First-principles data

When one impact of a neutral 50 eV Ar atom on Br-passivated 2×1 Si(100) surface with each dimer atom capped by a single Br (incident at 75° from the normal, on a line that passes 1.18 Å from Br 2.1 Å above the top and 0.66 Å from Br 2.1 Å above the top, slab at 0 K, depths below the host's highest atom, negative above it) is calculated with r²SCAN molecular dynamics (remark: one trajectory, not a mean), the kinetic energy of the projectile (at 25.9 fs) is 50.02 eV, the kinetic energy of the projectile (at 30.1 fs) is 49.96 eV, the kinetic energy of the projectile (at 63.8 fs) is 48.41 eV, the kinetic energy of the projectile (at 79.4 fs) is 40.66 eV, the kinetic energy of the projectile (at 94.7 fs) is 45.61 eV and the kinetic energy of the projectile (at 129.8 fs) is 45.82 eV.